DFT results

crystal & space group & functional & elastic stiffness constant C$_{44}$ [GPa] & maximum site-projected spin moment [μB] & polycrystalline Poisson's ratio ν (Hill average) & longitudinal sound speed in the polycrystalline material [km s⁻¹] & v$_{t}$ (polycrystal) [km s⁻¹] & Debye temperature from elastic constants [K] \\
\hline
KRuF$_{6}$ & P312 & DFT (PBEsol) & 10.01 & 1.727 & 0.357 & 2.427 & 1.143 & 143.3 \\